Simulation summary

Crystal; Space group; System; Functional; Average volume per atom [Å^3/atom]
tetragonal Co2Ga3; P-4c2, no. 116; -; DFT (r2SCAN); 13.5
monoclinic SrFeAlTiN2; P21/m, no. 11; -; DFT (PBEsol); 14.2
monoclinic VWNi2; P21/m, no. 11; -; DFT (r2SCAN); 12.5
RhPd2; P-3m1; -; DFT (r2SCAN); 14.5
Bi2WTe5; P-1; -; r2SCAN+rVV10; 33.6
monoclinic cobalt diphosphide; P21/c, no. 14; -; DFT (r2SCAN); 12.9
ScGaSiO5; P4mm; -; DFT (r2SCAN); 11.2
monoclinic CoTi2WN5; Pm, no. 6; NM calculation; DFT (r2SCAN); 10.1